First-principles data

compound, symmetry, method, result
chalcopyrite NaPN2, -, DFT-r2SCAN, mean Bader basin volume (Na) 7.9 Å³; mean Bader basin volume (P) 3.5 Å³; mean Bader basin volume (N) 15.8 Å³
Mg5Au2Ga5, "C2/m, monoclinic", DFT-r2SCAN, mean Bader basin volume (Mg) 6.9 Å³; mean Bader basin volume (Au) 30.5 Å³; mean Bader basin volume (Ga) 26.2 Å³
Au4Ge, Cmmm, DFT-r2SCAN, mean Bader basin volume (Au) 19.9 Å³; mean Bader basin volume (Ge) 13.0 Å³
Ti4ZnGa11, "P4mm, tetragonal", DFT-r2SCAN, mean Bader basin volume (Ti) 11.1 Å³; mean Bader basin volume (Zn) 14.7 Å³; mean Bader basin volume (Ga) 16.9 Å³
Cs4PbMg3F12, R-3m, DFT-r2SCAN, mean Bader basin volume (Cs) 33.5 Å³; mean Bader basin volume (Pb) 20.6 Å³; mean Bader basin volume (Mg) 4.5 Å³; mean Bader basin volume (F) 15.7 Å³
SrIrAl4Si2, P4/mmm, DFT-r2SCAN, mean Bader basin volume (Sr) 17.9 Å³; mean Bader basin volume (Ir) 41.0 Å³; mean Bader basin volume (Al) 7.6 Å³; mean Bader basin volume (Si) 29.4 Å³
Ru-1212 (Sr2EuCu2RuO8), "P4/mmm, tetragonal", r2SCAN+U, mean Bader basin volume (Sr) 16.3 Å³; mean Bader basin volume (Eu) 14.1 Å³; mean Bader basin volume (Cu) 9.4 Å³; mean Bader basin volume (Ru) 9.4 Å³; mean Bader basin volume (O) 12.1 Å³
MgCuBi, "P6_3mc, hexagonal", DFT-r2SCAN, mean Bader basin volume (Mg) 7.2 Å³; mean Bader basin volume (Cu) 19.9 Å³; mean Bader basin volume (Bi) 36.9 Å³
Ca3Ni6Si2, "Im-3m, cubic", DFT-r2SCAN, mean Bader basin volume (Ca) 13.2 Å³; mean Bader basin volume (Ni) 15.0 Å³; mean Bader basin volume (Si) 17.6 Å³
HfTi7N8, "Fm-3m, cubic", DFT-r2SCAN, mean Bader basin volume (Hf) 10.1 Å³; mean Bader basin volume (Ti) 7.8 Å³; mean Bader basin volume (N) 11.4 Å³
CuNiI4, C2, r2SCAN+U+rVV10, mean Bader basin volume (Cu) 15.8 Å³; mean Bader basin volume (Ni) 15.0 Å³; mean Bader basin volume (I) 41.3 Å³
Cs2PdPu3O12, "R-3, rhombohedral", r2SCAN+U, mean Bader basin volume (Cs) 40.0 Å³; mean Bader basin volume (Pd) 10.9 Å³; mean Bader basin volume (Pu) 14.2 Å³; mean Bader basin volume (O) 15.5 Å³
Ti8CoCu3, P4/mmm, DFT-r2SCAN, mean Bader basin volume (Ti) 13.2 Å³; mean Bader basin volume (Co) 17.6 Å³; mean Bader basin volume (Cu) 18.1 Å³
DyAu3Al7, "R-3c, rhombohedral", DFT-r2SCAN, mean Bader basin volume (Dy) 16.9 Å³; mean Bader basin volume (Au) 36.0 Å³; mean Bader basin volume (Al) 10.1 Å³
CaNi2Zn3, "P6/mmm, hexagonal", DFT-r2SCAN, mean Bader basin volume (Ca) 13.5 Å³; mean Bader basin volume (Ni) 15.5 Å³; mean Bader basin volume (Zn) 15.9 Å³
Ti5Co4Ni, "P4/mmm, tetragonal", DFT-r2SCAN, mean Bader basin volume (Ti) 9.9 Å³; mean Bader basin volume (Co) 16.8 Å³; mean Bader basin volume (Ni) 16.8 Å³